First-principles data

crystal; symmetry; system; theory; remark; ω_max(Γ) [cm^-1]
tetragonal HfRb4Te4; I-42m; -; SevenNet-0+D3(BJ) (machine-learned potential); without LO-TO splitting; 145
IrCo6Ag5; Cmmm; -; PBEsol; without LO-TO splitting; 245
tetragonal TaSc2Mg2; I4/mmm; -; PET-MAD-S 1.6 (machine-learned potential); without LO-TO splitting; 242
Hf2TaPtSi4; Pmm2; -; MACE-MPA-0 (machine-learned potential); "doubtful: it relaxed to a cell whose proportions differ from the given one's by over 8%; without LO-TO splitting"; 343
hexagonal Zn3Ta; P-6m2; -; PET-OMat-S (machine-learned potential); without LO-TO splitting; 210
orthorhombic Bi2SnZn; Pmmn; -; MACE-MPA-0 (machine-learned potential); without LO-TO splitting; 117
tetragonal AuPdTaMg; P4mm; -; PET-OMat-S (machine-learned potential); without LO-TO splitting; 241
KB2SbO6; R-3; -; PBEsol; without LO-TO splitting; 1223
monoclinic GeSSe; P2; -; LDA; without LO-TO splitting; 402
triclinic C6H5ClN2; P-1; at a pressure of 6 GPa; r2SCAN+D3(BJ); without LO-TO splitting; 3345
orthorhombic Co4Ir3; Imm2; -; SevenNet-0 (machine-learned potential); "not the ground state; without LO-TO splitting"; 215
tetragonal BiTaMg; P4/nmm; -; SG4; without LO-TO splitting; 240